Computed values

We ran DD-PBE0 on the fluorine-on-oxygen substitutional defect in amorphous indium-gallium-zinc oxide (In:Ga:Zn molar ratio of 1:3:2) (EF = E_CBM, chemical potentials from ½F2 and ½O2, O site with bonds of 1.85 Å to Ga, 2.06 and 2.12 Å to In and 2.47 Å to Zn before substitution) (remark: a learned potential made the glass; not checked against measurements; one site in one model) and found that its E_f (q = +1) is 0.29 eV. We ran PBE0-D3(BJ) on the gas-phase reaction Al(C2H5)Br2 → Al(C2H5)Br + Br (remark: not checked against measurements) and found that its enthalpy of reaction at 298 K is 412.8 kJ/mol and its reaction entropy at 298 K and 1 bar is 147 J/(mol K). When the reaction MoO2Cl2 → MoOCl2* + O* at a full inhibitor layer of methanesulfonic acid (bound by MeSO3H → CH3SO3* + ½ H2; 5.9 per nm²) on bare Mo(110) slab (surface cell area 1.54 nm²) is calculated with r²SCAN+rVV10 (remark: not checked against measurements; an inhibitor lifts off the surface, over an unknown barrier; includes a rearrangement of the surface; the inhibitors move aside, over an unknown barrier; the top may be a constrained point on the way into the layer), the apparent barrier (transition state vs. separated reactants) is 0.32 eV and the inhibitor-induced shift in transition-state energy (inhibited minus uninhibited surface, each at its best site) is 5.48 eV. We ran scalar-relativistic r²SCAN on an isolated pair of neutral Te and Hg atoms (lowest electronic state found) and found that its highest occupied molecular orbital (HOMO) energy at r = 0.9 Å is -1.99 eV, its highest occupied molecular orbital (HOMO) energy at r = 1 Å is -3.00 eV, its highest occupied molecular orbital (HOMO) energy at r = 1.1 Å is -5.33 eV, its highest occupied molecular orbital (HOMO) energy at r = 1.2 Å is -6.88 eV, its highest occupied molecular orbital (HOMO) energy at r = 1.3 Å is -6.56 eV and its highest occupied molecular orbital (HOMO) energy at r = 1.4 Å is -6.29 eV.